Relaxed structures from a DFT study of Li on In's site in InAl7N8 (Cm)

They can include metastable forms and reference structures, such as a clean host or a free molecule. Learned potentials proposed many of the starting structures, and made any amorphous part.

A periodic cell (Al28In3LiN32, charge -1, net moment 1 μB), relaxed in DD-RSH-CAM with forces of up to 0.11 eV/Å left:
64
Lattice="-5.0701 6.3149 5.4776 5.0701 6.3149 -5.4776 -5.1002 6.3149 -5.4806" pbc="T T T"
Al -0.035 11.047 -8.263
N -0.719 9.48 -7.447
Al -2.607 9.478 -7.336
Al -2.516 12.623 -7.311
N -0.594 12.625 -7.282
Al -2.629 15.783 -7.317
N -3.049 6.329 -5.479
Al -0.076 6.313 -5.46
N 1.881 6.312 -5.464
Al -5.072 9.467 -5.507
N -3.15 9.483 -5.472
In -0.016 9.48 -5.487
N 2.104 9.458 -5.474
In -5.09 12.633 -5.487
N -2.98 12.63 -5.476
N -3.16 15.781 -5.464
Al -0.029 12.629 -5.425
Al -5.127 15.854 -5.439
Al -2.581 7.851 -4.56
Al 2.496 7.855 -4.555
N -0.679 7.792 -4.476
N -5.761 8.032 -4.457
N -5.741 10.905 -4.489
Al -2.535 11.058 -4.52
N -0.659 11.164 -4.453
Al -2.539 14.213 -4.526
N -5.744 14.329 -4.483
N -5.719 17.333 -4.507
Al -0.019 4.758 -2.755
N -3.183 4.718 -2.712
N 1.904 4.761 -2.734
Al -5.07 7.87 -2.702
N -3.179 7.904 -2.715
Al -0.029 7.883 -2.735
N 1.898 7.868 -2.731
Al -5.102 11.03 -2.733
N -3.184 11.035 -2.717
Al -0.027 11.111 -2.672
Al -5.105 14.224 -2.733
N -3.183 14.223 -2.718
N -0.707 6.313 -1.964
N -5.796 9.448 -1.985
N -0.691 12.638 -1.884
Al -2.503 3.158 -1.838
N -0.577 3.166 -1.834
Al -2.598 6.305 -1.834
Al -2.494 9.474 -1.832
N -0.582 9.468 -1.824
Al -7.648 12.637 -1.79
N -5.693 12.624 -1.84
Al -2.54 12.633 -1.809
Li 0.062 12.494 -0.083
N -3.136 6.311 0.026
In -5.074 9.478 -0.005
N -2.964 9.482 -0.005
Al -7.68 11.098 0.919
Al -2.463 11.077 0.922
Al -2.531 4.719 0.956
N -5.727 7.789 1.014
Al -2.525 7.909 0.953
N -5.769 11.159 0.994
N -3.169 7.888 2.749
N -3.167 4.746 2.755
Al -5.093 7.832 2.793

A periodic cell (Al28In3LiN32, charge -2), relaxed in DD-RSH-CAM:
64
Lattice="-5.0701 6.3149 5.4776 5.0701 6.3149 -5.4776 -5.1002 6.3149 -5.4806" pbc="T T T"
Al -0.045 11.058 -8.262
N -0.723 9.482 -7.438
Al -2.617 9.481 -7.315
Al -2.509 12.629 -7.31
N -0.594 12.63 -7.274
Al -2.617 15.778 -7.314
Li -5.091 6.315 -5.469
N 1.878 6.316 -5.456
N -3.157 9.487 -5.459
In -0.003 9.471 -5.477
N 2.111 9.462 -5.475
In -5.086 12.63 -5.485
N -2.974 12.629 -5.47
N -3.157 15.772 -5.458
Al -0.071 6.315 -5.442
Al -5.124 9.403 -5.434
Al -0.032 12.629 -5.425
Al -5.124 15.857 -5.434
Al -2.613 7.847 -4.558
Al 2.615 7.86 -4.551
N -0.697 7.791 -4.467
N -5.718 7.944 -4.503
N -5.744 10.931 -4.479
Al -2.539 11.05 -4.514
N -0.658 11.158 -4.45
Al -2.539 14.208 -4.514
N -5.744 14.329 -4.479
N -5.718 17.316 -4.503
Al -5.115 7.887 -2.785
N -3.189 4.722 -2.709
Al -0.023 4.75 -2.737
N 1.901 4.762 -2.727
N -3.188 7.908 -2.708
Al -0.022 7.88 -2.737
N 1.902 7.867 -2.725
Al -5.11 11.033 -2.726
N -3.187 11.034 -2.707
Al -0.029 11.113 -2.662
Al -5.111 14.226 -2.727
N -3.188 14.225 -2.707
N -0.713 6.315 -1.959
N -5.792 9.463 -1.96
N -0.692 12.63 -1.886
Al -2.499 3.165 -1.831
N -0.581 3.166 -1.82
Al -2.61 6.314 -1.834
Al -2.5 9.466 -1.83
N -0.582 9.463 -1.82
Al -7.65 12.63 -1.781
N -5.688 12.629 -1.829
Al -2.535 12.63 -1.795
N -3.137 6.314 0.034
In -5.073 9.474 0.001
N -2.96 9.482 0.004
N -8.106 12.63 -0.004
Al -7.683 11.098 0.92
Al -2.455 11.086 0.925
Al -2.525 4.718 0.962
N -5.728 7.786 1.026
Al -2.525 7.911 0.962
N -5.766 11.155 1.009
N -3.17 4.741 2.76
Al -5.1 7.831 2.815
N -3.171 7.889 2.759

A periodic cell (Al28In3LiN32, charge -1, net moment 1 μB), relaxed in DD-RSH-CAM with forces of up to 0.16 eV/Å left:
64
Lattice="-5.0701 6.3149 5.4776 5.0701 6.3149 -5.4776 -5.1002 6.3149 -5.4806" pbc="T T T"
Al -0.049 11.057 -8.251
N -0.727 9.482 -7.437
Al -2.618 9.487 -7.317
Al -2.514 12.63 -7.312
N -0.598 12.63 -7.279
Al -2.619 15.774 -7.317
N -2.939 6.315 -5.467
N 1.903 6.315 -5.454
Li 4.877 6.316 -5.47
N -3.166 9.495 -5.461
In -0.006 9.47 -5.477
N 2.108 9.456 -5.466
In -5.093 12.63 -5.487
N -2.982 12.631 -5.476
N -3.166 15.765 -5.461
Al -0.026 6.315 -5.444
Al -5.132 9.419 -5.439
Al -0.039 12.63 -5.427
Al -5.132 15.841 -5.439
N -0.718 7.773 -4.484
N -5.694 7.94 -4.508
Al -2.612 7.939 -4.502
Al 2.619 7.865 -4.544
N -5.749 10.935 -4.474
Al -2.542 11.063 -4.516
N -0.662 11.157 -4.451
Al -2.542 14.197 -4.516
N -5.749 14.325 -4.474
N -5.694 17.32 -4.509
Al -5.118 7.889 -2.773
N -3.192 4.715 -2.694
Al -0.028 4.755 -2.74
N 1.899 4.761 -2.733
N -3.192 7.915 -2.694
Al -0.028 7.876 -2.74
N 1.899 7.87 -2.733
Al -5.109 11.027 -2.726
N -3.185 11.042 -2.706
Al -0.033 11.104 -2.672
Al -5.109 14.233 -2.726
N -3.185 14.218 -2.706
N -0.717 6.315 -1.963
N -5.797 9.463 -1.959
Al -7.635 12.63 -1.876
N -0.671 12.63 -1.881
Al -2.5 3.152 -1.819
N -0.584 3.17 -1.824
Al -2.61 6.315 -1.822
Al -2.5 9.479 -1.819
N -0.584 9.46 -1.824
N -5.704 12.63 -1.811
Al -2.53 12.63 -1.8
N -3.145 6.315 0.035
In -5.076 9.476 0
N -2.962 9.489 0.011
Al -2.451 11.08 0.934
Al -2.529 4.719 0.953
N -5.732 7.788 1.026
Al -2.528 7.912 0.953
Al -7.682 11.007 0.975
N -5.788 11.173 0.994
N -3.173 4.74 2.758
Al -5.102 7.842 2.806
N -3.172 7.891 2.758

A periodic cell (Al28In3LiN32, net moment 2 μB), relaxed in DD-RSH-CAM with forces of up to 0.14 eV/Å left:
64
Lattice="-5.0701 6.3149 5.4776 5.0701 6.3149 -5.4776 -5.1002 6.3149 -5.4806" pbc="T T T"
Al -0.021 11.065 -8.192
N -0.726 9.49 -7.444
Al -2.616 9.481 -7.32
Al -2.52 12.63 -7.3
N -0.596 12.631 -7.271
Al -2.617 15.778 -7.32
N -2.975 6.315 -5.453
Al -0.048 6.314 -5.454
N 1.891 6.315 -5.459
Al -5.096 9.437 -5.479
N 2.111 9.448 -5.461
N -3.161 9.48 -5.458
In -0.007 9.469 -5.481
In -5.094 12.629 -5.476
N -2.987 12.63 -5.47
Al -5.096 15.823 -5.48
N -3.161 15.778 -5.458
Al -0.032 12.629 -5.419
N -0.704 7.777 -4.479
N -5.716 7.947 -4.472
Al -2.587 7.928 -4.498
Al 2.552 7.854 -4.54
N -5.743 10.908 -4.475
Al -2.537 11.063 -4.518
N -0.658 11.153 -4.46
Al -2.536 14.196 -4.518
N -5.742 14.353 -4.476
N -5.717 17.312 -4.471
N -3.183 4.714 -2.693
Al -0.026 4.758 -2.731
N 1.901 4.762 -2.73
Al -5.091 7.881 -2.716
N -3.183 7.916 -2.692
Al -0.026 7.872 -2.732
N 1.901 7.868 -2.73
Al -5.102 11.022 -2.723
N -3.184 11.039 -2.712
Al -0.03 11.103 -2.689
Al -5.102 14.238 -2.723
N -3.184 14.221 -2.712
N -0.711 6.315 -1.953
N -5.796 9.455 -1.967
Al -7.638 12.629 -1.87
N -0.684 12.629 -1.903
Al -2.497 3.144 -1.816
N -0.579 3.162 -1.825
Al -2.596 6.315 -1.817
Al -2.498 9.487 -1.816
N -0.58 9.467 -1.826
N -5.709 12.63 -1.822
Al -2.541 12.63 -1.815
Li -0.099 12.629 -0.124
N -3.136 6.316 0.038
In -5.078 9.476 -0.003
N -2.959 9.496 0.017
Al -2.519 11.091 0.937
Al -2.527 4.715 0.955
N -5.727 7.791 1.017
Al -2.526 7.916 0.956
Al -7.657 11.016 0.979
N -5.774 11.168 1
N -3.171 4.742 2.756
Al -5.1 7.841 2.789
N -3.171 7.888 2.757

A periodic cell (Al28In3LiN32, charge +2), relaxed in DD-RSH-CAM:
64
Lattice="-5.0701 6.3149 5.4776 5.0701 6.3149 -5.4776 -5.1002 6.3149 -5.4806" pbc="T T T"
N -0.991 12.004 -9.584
N -0.988 13.255 -9.587
Al 0.027 11.152 -8.042
N -0.699 9.536 -7.506
Al -2.582 9.478 -7.372
Al -2.581 15.783 -7.373
Al -2.521 12.631 -7.237
N -0.578 12.631 -7.075
N 2.149 9.411 -5.459
N -3.134 9.485 -5.487
In -0.007 9.489 -5.498
In -5.114 12.633 -5.461
N -3.133 15.777 -5.488
N -3.01 12.631 -5.432
Al -2.575 7.848 -4.561
Al 2.33 7.778 -4.57
N -0.688 7.799 -4.51
N -5.729 10.872 -4.495
Al -2.505 11.071 -4.493
Al -2.506 14.191 -4.493
N -5.73 14.392 -4.494
N -0.638 11.142 -4.425
Al -0.035 4.782 -2.785
Al -0.035 7.85 -2.783
N -3.183 4.732 -2.719
N 1.896 4.779 -2.717
N -3.183 7.901 -2.719
N 1.896 7.853 -2.719
Al -5.074 11.018 -2.742
N -3.172 11.027 -2.719
Al -0.007 11.109 -2.674
Al -5.075 14.245 -2.742
N -3.172 14.235 -2.718
Al -5.042 7.794 -2.565
N -0.701 6.315 -1.958
N -5.768 9.411 -2.029
N -0.575 3.185 -1.853
N -0.574 9.448 -1.853
N -5.708 12.631 -1.909
N -0.7 12.632 -1.877
Al -2.499 3.144 -1.832
Al -2.575 6.317 -1.816
Al -2.497 9.489 -1.832
Al -7.627 12.631 -1.835
Al -2.564 12.631 -1.829
Al 0.153 3.428 -0.195
Al 0.154 9.205 -0.194
Al -5.236 12.631 -0.054
N -3.332 12.631 -0.062
N -3.092 6.316 0.048
In -5.077 9.458 -0.021
N -2.922 9.536 0.019
N -8.088 12.631 -0.019
Al -5.052 6.316 0.166
Al -7.646 11.099 0.916
Al -2.741 11.169 0.908
Al -2.522 4.701 0.96
Al -2.523 7.932 0.96
N -5.759 11.148 0.965
N -5.71 7.806 1.052
N -3.156 4.734 2.747
N -3.157 7.898 2.747
Al -5.078 7.839 2.801
Li -4.833 6.332 5.183

A periodic cell (Al28In3LiN32, charge +4), relaxed in HSE06 with forces of up to 0.50 eV/Å left:
64
Lattice="-5.0701 6.3149 5.4776 5.0701 6.3149 -5.4776 -5.1002 6.3149 -5.4806" pbc="T T T"
Al -0.061 11.103 -8.277
N -0.746 9.535 -7.477
Al -2.599 9.53 -7.296
Al -2.521 12.63 -7.314
N -0.606 12.63 -7.289
Al -2.599 15.73 -7.296
N 1.895 6.315 -5.454
N -3.165 9.497 -5.46
In -0.022 9.479 -5.55
N 2.07 9.454 -5.475
In -5.076 12.63 -5.501
N -2.976 12.63 -5.483
Al -0.025 12.63 -5.457
N -3.165 15.763 -5.46
N -3.26 6.315 -5.376
Al -0.069 6.315 -5.357
N -5.737 7.9 -4.569
N -5.737 17.36 -4.569
N -0.726 7.801 -4.484
Al 2.537 7.917 -4.509
N -5.762 10.92 -4.526
Al -2.554 11.095 -4.524
Al -2.554 14.165 -4.524
N -5.762 14.34 -4.526
Al -2.528 8.131 -4.384
N -0.663 11.176 -4.425
Al 0.14 10.756 -2.873
Al -5.131 7.842 -2.799
Al -5.13 10.904 -2.814
Al -5.13 14.356 -2.814
N -3.211 4.706 -2.695
Al -0.03 4.795 -2.719
N 1.874 4.755 -2.729
Al -0.03 7.835 -2.719
N -3.211 7.924 -2.695
N 1.874 7.876 -2.729
N -3.218 11.023 -2.728
N -3.218 14.237 -2.728
Al -7.427 12.63 -2.17
N -0.742 6.315 -1.954
N -5.816 9.411 -1.999
Al -2.522 3.136 -1.804
N -0.596 3.167 -1.827
Al -2.622 6.315 -1.831
Al -2.522 9.495 -1.804
N -0.597 9.464 -1.827
N -5.559 12.63 -1.834
Al -3.329 12.63 -1.832
N -9.419 12.63 -0.232
In -5.093 9.467 -0.072
Li -1.057 12.63 -0.088
Al -0.025 3.099 0.019
N -3.154 6.315 0.022
N -3 9.492 0.003
Al -0.025 9.532 0.019
Al -2.516 4.719 0.86
Al -2.517 7.912 0.86
Al -2.533 11.029 0.969
N -5.796 11.145 0.994
N -5.733 7.769 1.053
Al -7.598 10.815 1.093
Al -4.93 8.19 2.605
N -3.122 4.746 2.75
N -3.122 7.884 2.751

A periodic cell (Al28In3LiN32, charge +3, net moment 1 μB), relaxed in HSE06 with forces of up to 0.74 eV/Å left:
64
Lattice="-5.0701 6.3149 5.4776 5.0701 6.3149 -5.4776 -5.1002 6.3149 -5.4806" pbc="T T T"
Al -0.069 11.083 -8.276
N -0.737 9.521 -7.44
Al -2.594 9.533 -7.296
Al -2.522 12.623 -7.313
N -0.608 12.623 -7.28
Al -2.602 15.73 -7.297
N -3.193 6.402 -5.543
Al -5.1 9.423 -5.476
N -3.152 9.508 -5.458
In -0.006 9.478 -5.522
N 2.096 9.453 -5.475
In -5.071 12.618 -5.501
N -2.967 12.638 -5.475
N -3.172 15.775 -5.464
Al -0.067 6.313 -5.355
N 1.905 6.296 -5.443
Al -0.025 12.63 -5.442
N -5.679 7.88 -4.589
N -0.713 7.801 -4.477
Al 2.553 7.894 -4.534
Al -2.547 8.052 -4.455
N -5.754 10.905 -4.522
Al -2.548 11.089 -4.517
Al -2.557 14.19 -4.514
N -5.757 14.315 -4.525
N -5.786 17.289 -4.515
N -0.655 11.177 -4.402
Al -5.105 7.826 -2.789
Al 0.148 10.772 -2.84
Al -5.145 10.913 -2.8
Al -5.151 14.338 -2.801
N -3.214 4.712 -2.71
Al -0.058 4.784 -2.736
N 1.85 4.753 -2.719
Al -0.031 7.838 -2.721
N -3.196 7.911 -2.723
N 1.888 7.87 -2.744
N -3.222 11.021 -2.726
N -3.228 14.234 -2.721
N -0.74 6.313 -1.952
N -5.814 9.395 -2.002
Al -7.485 12.653 -1.988
Al -2.525 3.149 -1.827
N -0.597 3.162 -1.828
Al -2.625 6.308 -1.837
Al -2.532 9.479 -1.815
N -0.599 9.458 -1.821
N -5.549 12.623 -1.823
Al -3.329 12.626 -1.822
N -9.437 12.929 -0.447
N -3.156 6.305 0.017
In -5.125 9.466 -0.048
N -3.028 9.461 -0.011
Al -0.039 9.53 0.041
Li -0.994 12.525 -0.026
Al -2.51 4.727 0.886
Al -2.515 7.895 0.873
Al -7.7 10.963 1.004
Al -2.537 10.982 0.982
N -5.837 11.158 0.984
N -5.732 7.761 1.084
N -3.091 7.898 2.733
Al -4.912 8.149 2.652
N -3.11 4.759 2.765

A periodic cell (Al28In3LiN32, charge +3, atomic moments summing to 0.7 μB), relaxed in r2SCAN with forces of up to 1.06 eV/Å left:
64
Lattice="-5.0701 6.3149 5.4776 5.0701 6.3149 -5.4776 -5.1002 6.3149 -5.4806" pbc="T T T"
Al -0.06 11.099 -8.271
N -0.742 9.531 -7.462
Al -2.6 9.524 -7.305
Al -2.528 12.63 -7.317
N -0.612 12.63 -7.28
Al -2.602 15.737 -7.302
N -3.164 9.485 -5.465
In -0.031 9.483 -5.52
N 2.071 9.466 -5.482
In -5.077 12.629 -5.502
N -2.968 12.631 -5.479
N -3.166 15.777 -5.463
Al -0.065 6.314 -5.361
N 1.896 6.314 -5.444
Al -0.028 12.629 -5.442
N -0.735 7.79 -4.483
N -5.758 7.947 -4.535
Al 2.527 7.922 -4.518
Al -2.573 8.024 -4.453
N -5.758 10.918 -4.523
Al -2.555 11.08 -4.519
Al -2.555 14.182 -4.518
N -5.758 14.34 -4.525
N -5.766 17.314 -4.534
N -0.667 11.186 -4.398
Al -5.127 7.845 -2.787
Al 0.14 10.811 -2.822
Al -5.138 10.92 -2.803
Al -5.139 14.339 -2.804
N -3.213 4.718 -2.715
Al -0.043 4.785 -2.727
N 1.863 4.755 -2.729
Al -0.042 7.842 -2.724
N -3.212 7.91 -2.717
N 1.866 7.876 -2.73
N -3.221 11.015 -2.728
N -3.221 14.245 -2.728
N -0.748 6.314 -1.959
N -5.814 9.413 -1.985
Al -7.469 12.632 -2.007
Al -2.526 3.152 -1.821
N -0.598 3.163 -1.824
Al -2.63 6.313 -1.83
Al -2.528 9.479 -1.819
N -0.599 9.465 -1.824
N -5.526 12.629 -1.835
Al -3.323 12.63 -1.828
N -9.388 12.668 -0.399
N -8.188 12.629 -0.144
Al -0.022 3.103 0.02
N -3.159 6.314 0.021
In -5.107 9.459 -0.038
N -3.005 9.476 -0.007
Al -0.027 9.532 0.024
Li -0.957 12.623 0.002
Al -2.516 4.728 0.881
Al -2.516 7.903 0.88
Al -7.651 10.932 1.022
Al -2.541 11.016 0.963
N -5.81 11.155 0.994
N -5.736 7.754 1.085
N -3.104 4.745 2.742
N -3.098 7.889 2.738
Al -4.927 8.125 2.663

A periodic cell (Al28In3LiN32, net moment 2 μB), relaxed in HSE06 with forces of up to 0.13 eV/Å left:
64
Lattice="-5.0701 6.3149 5.4776 5.0701 6.3149 -5.4776 -5.1002 6.3149 -5.4806" pbc="T T T"
Li -0.153 12.635 -10.818
Al -0.041 11.062 -8.251
N -0.724 9.49 -7.436
Al -2.611 9.496 -7.308
Al -2.517 12.631 -7.309
N -0.6 12.63 -7.28
Al -2.611 15.763 -7.308
N -2.958 6.315 -5.467
N -3.162 9.495 -5.456
In -0.008 9.473 -5.48
N 2.101 9.462 -5.459
In -5.091 12.63 -5.485
N -2.983 12.63 -5.47
N -3.162 15.765 -5.456
Al -0.043 6.315 -5.439
N 1.9 6.315 -5.45
Al -5.122 9.431 -5.437
Al -0.032 12.63 -5.432
Al -5.121 15.829 -5.438
N -0.715 7.782 -4.481
N -5.691 7.934 -4.528
Al -2.611 7.932 -4.504
Al 2.612 7.871 -4.544
N -5.746 10.935 -4.473
Al -2.547 11.06 -4.517
Al -2.547 14.2 -4.519
N -5.745 14.324 -4.473
N -5.691 17.325 -4.529
N -0.66 11.164 -4.431
Al -5.112 7.883 -2.773
N -3.19 4.711 -2.696
Al -0.023 4.765 -2.735
N 1.904 4.761 -2.736
N -3.19 7.919 -2.696
Al -0.023 7.866 -2.735
N 1.903 7.87 -2.738
Al -5.112 11.022 -2.725
N -3.189 11.038 -2.708
Al 0.012 11.013 -2.695
Al -5.113 14.237 -2.725
N -3.19 14.222 -2.709
N -0.72 6.315 -1.956
N -5.795 9.456 -1.959
N -0.731 12.63 -1.989
Al -7.61 12.63 -1.86
Al -2.506 3.157 -1.813
N -0.583 3.178 -1.816
Al -2.615 6.315 -1.824
Al -2.506 9.472 -1.813
N -0.583 9.453 -1.816
N -5.691 12.629 -1.811
Al -2.662 12.63 -1.8
N -3.15 6.316 0.038
In -5.078 9.472 -0.003
N -2.968 9.483 0.018
Al -2.458 11.075 0.934
Al -2.523 4.727 0.952
N -5.73 7.781 1.047
Al -2.522 7.904 0.952
Al -7.681 11.013 0.974
N -5.785 11.163 0.997
N -3.163 4.743 2.771
Al -5.057 7.932 2.783
N -3.163 7.887 2.77

A periodic cell (Al28In3LiN32, charge +1, net moment 3 μB), relaxed in HSE06 with forces of up to 0.21 eV/Å left:
64
Lattice="-5.0701 6.3149 5.4776 5.0701 6.3149 -5.4776 -5.1002 6.3149 -5.4806" pbc="T T T"
Al -0.03 11.066 -8.244
N -0.721 9.496 -7.446
Al -2.602 9.493 -7.322
Al -2.52 12.624 -7.3
N -0.596 12.624 -7.267
Al -2.622 15.763 -7.302
N -2.977 6.316 -5.464
N 1.897 6.316 -5.456
Li 4.997 6.315 -5.46
Al -5.074 9.48 -5.498
N -3.154 9.485 -5.46
In -0.02 9.481 -5.491
N 2.095 9.457 -5.461
In -5.093 12.635 -5.476
N -2.986 12.626 -5.466
N -3.16 15.768 -5.454
Al -0.056 6.31 -5.447
Al -0.026 12.623 -5.418
Al -5.111 15.837 -5.445
N -0.702 7.781 -4.48
Al -2.584 7.931 -4.499
Al 2.497 7.868 -4.531
N -5.75 8.008 -4.463
N -5.751 10.904 -4.476
Al -2.548 11.062 -4.512
Al -2.556 14.198 -4.513
N -5.747 14.336 -4.473
N -5.685 17.368 -4.534
N -0.664 11.162 -4.425
N -3.185 4.711 -2.696
Al -0.018 4.768 -2.744
N 1.907 4.762 -2.738
Al -5.08 7.868 -2.684
N -3.185 7.909 -2.698
Al -0.032 7.865 -2.722
N 1.892 7.864 -2.724
Al -5.114 11.012 -2.723
N -3.198 11.033 -2.706
Al 0.011 11.015 -2.693
Al -5.114 14.241 -2.726
N -3.194 14.219 -2.704
N -5.8 9.441 -1.961
N -0.731 12.63 -1.983
N -0.714 6.308 -1.948
Al -7.614 12.628 -1.865
Al -2.51 3.154 -1.818
N -0.579 3.172 -1.822
Al -2.602 6.304 -1.816
Al -2.502 9.475 -1.812
N -0.584 9.457 -1.812
N -5.692 12.624 -1.819
Al -2.662 12.627 -1.81
N -3.143 6.313 0.041
In -5.075 9.473 0.006
N -2.964 9.49 0.018
Al -2.469 11.082 0.935
Al -2.537 4.72 0.953
Al -2.524 7.907 0.951
Al -7.675 11.014 0.974
N -5.782 11.161 0.993
N -5.736 7.774 1.05
N -3.164 4.738 2.77
Al -5.052 7.926 2.776
N -3.163 7.888 2.767

A periodic cell (Al28In3LiN32, charge +3, net moment 1 μB), relaxed in DD-RSH-CAM with forces of up to 0.56 eV/Å left:
64
Lattice="-5.0701 6.3149 5.4776 5.0701 6.3149 -5.4776 -5.1002 6.3149 -5.4806" pbc="T T T"
Al -0.072 11.091 -8.276
N -0.747 9.523 -7.46
Al -2.598 9.529 -7.3
Al -2.526 12.63 -7.315
N -0.612 12.63 -7.282
Al -2.6 15.733 -7.299
N -3.166 9.494 -5.458
In -0.032 9.472 -5.535
N 2.063 9.464 -5.481
In -5.077 12.629 -5.502
N -2.97 12.632 -5.477
N -3.167 15.771 -5.458
Al -0.072 6.314 -5.353
N 1.89 6.314 -5.441
Li 4.159 6.301 -5.41
Al -0.029 12.63 -5.446
N -0.742 7.793 -4.478
Al 2.545 7.927 -4.514
N -5.756 7.95 -4.533
N -5.76 10.927 -4.526
Al -2.555 11.088 -4.517
Al -2.556 14.175 -4.515
N -5.76 14.329 -4.527
N -5.774 17.298 -4.524
Al -2.564 8.074 -4.416
N -0.663 11.175 -4.41
Al 0.152 10.755 -2.863
Al -5.138 7.851 -2.797
Al -5.143 10.914 -2.81
Al -5.143 14.346 -2.811
N -3.215 4.709 -2.702
Al -0.046 4.793 -2.721
N 1.858 4.754 -2.724
Al -0.045 7.835 -2.72
N -3.214 7.92 -2.704
N 1.862 7.878 -2.728
N -3.228 11.023 -2.726
N -3.228 14.237 -2.725
Al -7.46 12.636 -2.058
N -0.749 6.315 -1.954
N -5.818 9.419 -1.986
Al -2.529 3.142 -1.812
N -0.598 3.166 -1.826
Al -2.631 6.314 -1.834
Al -2.531 9.49 -1.81
N -0.599 9.463 -1.827
N -5.534 12.629 -1.839
Al -3.339 12.63 -1.818
N -9.339 12.67 -0.402
N -8.17 12.622 -0.169
In -5.109 9.47 -0.055
Al -0.036 3.099 0.031
N -3.16 6.314 0.016
N -3.014 9.477 -0.006
Al -0.04 9.533 0.036
Al -2.513 4.724 0.868
Al -2.514 7.906 0.867
Al -2.529 11.01 0.968
N -5.813 11.152 0.999
N -5.734 7.766 1.072
Al -7.642 10.888 1.057
Al -4.916 8.184 2.621
N -3.11 4.741 2.734
N -3.106 7.896 2.729

A periodic cell (Al28In3LiN32, charge +4), relaxed in r2SCAN with forces of up to 0.40 eV/Å left:
64
Lattice="-5.0701 6.3149 5.4776 5.0701 6.3149 -5.4776 -5.1002 6.3149 -5.4806" pbc="T T T"
Al -0.037 11.109 -8.263
N -0.744 9.547 -7.489
Al -2.597 9.535 -7.297
Al -2.513 12.63 -7.307
N -0.599 12.63 -7.286
Al -2.596 15.725 -7.297
N 1.891 6.315 -5.453
N -3.161 9.494 -5.463
In -0.024 9.479 -5.547
N 2.082 9.457 -5.467
In -5.074 12.63 -5.498
N -2.965 12.63 -5.477
N -3.161 15.767 -5.463
N -3.242 6.315 -5.381
Al -0.081 6.315 -5.37
N -5.711 7.88 -4.579
N -5.711 17.38 -4.579
N -0.728 7.797 -4.489
Al 2.528 7.911 -4.514
N -5.755 10.904 -4.53
Al -2.55 11.084 -4.521
Al -2.549 14.176 -4.521
N -5.755 14.356 -4.529
Al -2.554 8.066 -4.423
N -0.659 11.18 -4.417
Al 0.146 10.768 -2.863
Al -5.107 7.836 -2.785
Al -5.144 10.91 -2.81
Al -5.144 14.351 -2.81
N -3.202 4.71 -2.7
Al -0.037 4.791 -2.73
N 1.875 4.762 -2.734
Al -0.037 7.84 -2.73
N -3.202 7.921 -2.7
N 1.875 7.868 -2.733
N -3.226 11.022 -2.728
N -3.226 14.238 -2.728
N -0.734 6.315 -1.961
N -5.814 9.399 -2.011
Al -7.489 12.63 -2.035
Al -2.522 3.142 -1.808
N -0.593 3.164 -1.83
Al -2.611 6.315 -1.83
Al -2.521 9.488 -1.809
N -0.593 9.466 -1.83
N -5.569 12.63 -1.835
Al -3.346 12.63 -1.837
N -9.485 12.63 -0.197
Li -1.105 12.63 -0.188
In -5.094 9.467 -0.07
Al -0.006 3.104 0.004
Al -5.086 6.315 0.03
N -3.147 6.315 0.019
N -2.988 9.489 0.01
Al -0.006 9.527 0.004
Al -2.511 4.73 0.881
Al -2.511 7.9 0.881
Al -2.543 11.034 0.964
N -5.798 11.148 0.988
N -5.729 7.765 1.061
Al -7.624 10.879 1.055
Al -4.924 8.177 2.615
N -3.115 4.745 2.766
N -3.115 7.886 2.766

A periodic cell (Al28In3LiN32, charge +3, atomic moments summing to 0.7 μB), relaxed in r2SCAN with forces of up to 0.41 eV/Å left:
64
Lattice="-5.0701 6.3149 5.4776 5.0701 6.3149 -5.4776 -5.1002 6.3149 -5.4806" pbc="T T T"
Al -0.065 11.087 -8.275
N -0.74 9.524 -7.45
Al -2.596 9.531 -7.304
Al -2.526 12.623 -7.312
N -0.61 12.624 -7.278
Al -2.603 15.732 -7.295
Al -5.097 9.429 -5.478
N -3.154 9.5 -5.464
In -0.017 9.481 -5.518
N 2.09 9.454 -5.474
In -5.072 12.623 -5.498
N -2.964 12.633 -5.474
N -3.172 15.773 -5.464
Al -0.065 6.312 -5.358
N 1.901 6.298 -5.445
Al -0.026 12.63 -5.439
N -5.717 7.925 -4.554
N -0.715 7.794 -4.477
Al 2.523 7.893 -4.529
Al -2.555 8.02 -4.476
N -5.756 10.903 -4.518
Al -2.55 11.081 -4.515
Al -2.557 14.187 -4.511
N -5.758 14.328 -4.522
N -5.778 17.305 -4.522
N -0.661 11.185 -4.396
Al -5.106 7.831 -2.774
Al 0.143 10.782 -2.83
Al -5.14 10.918 -2.796
Al -5.145 14.335 -2.799
N -3.215 4.715 -2.715
Al -0.055 4.782 -2.737
N 1.853 4.754 -2.724
Al -0.034 7.838 -2.724
N -3.201 7.902 -2.731
N 1.882 7.871 -2.736
N -3.222 11.012 -2.727
N -3.225 14.239 -2.72
N -0.744 6.312 -1.956
N -5.814 9.399 -1.996
Al -7.489 12.648 -1.98
Al -2.527 3.153 -1.827
N -0.597 3.16 -1.823
Al -2.626 6.305 -1.835
Al -2.529 9.471 -1.823
N -0.599 9.454 -1.818
N -5.543 12.625 -1.824
Al -3.335 12.624 -1.826
N -9.409 12.9 -0.486
N -8.216 12.691 -0.083
N -3.158 6.307 0.018
In -5.122 9.464 -0.032
N -3.018 9.464 -0.015
Al -0.035 9.534 0.037
Li -0.965 12.553 -0.026
Al -2.514 4.726 0.887
Al -2.516 7.896 0.874
Al -7.698 10.971 0.993
Al -2.537 10.99 0.973
N -5.835 11.163 0.988
N -5.735 7.752 1.094
N -3.087 7.897 2.731
Al -4.914 8.129 2.668
N -3.107 4.753 2.76
